Computed values

formula, space group, functional, DOS near EF (about ±0.2 eV) [states/eV per atom]
Al₇Ru, P1̄, SCAN, 0.440